DFT results

manganese arsenide (P63/mmc), hexagonal wurtzite as starting point
functional: r²SCAN
remark: not the ground state
average DOS within approximately ±0.2 eV of the Fermi level: 0.247 states/eV per atom
near-E_F spin polarization: 87.09 %
maximum atom-resolved spin moment: 4.026 μ_B
lab value: ordered moment = 3.4 μB (NiAs type, for Mn)

ZrTiGe2Si2 (C2), +3% isotropic strain within the (001) plane
functional: BLYP
average DOS within approximately ±0.2 eV of the Fermi level: 0.361 states/eV per atom

In3PNSb (Imm2)
functional: GGA-PBE
average DOS within approximately ±0.2 eV of the Fermi level: 0.248 states/eV per atom

LiPd2FeO4 (C2/m), +3% biaxial strain in the (010) plane
functional: GGA-PBE
average DOS within approximately ±0.2 eV of the Fermi level: 0.466 states/eV per atom
near-E_F spin polarization: -20.98 %
maximum atom-resolved spin moment: 1.942 μ_B
elastic strain energy: 18.81 meV/atom
avg. in-plane stress (+ = tension): 9.289 GPa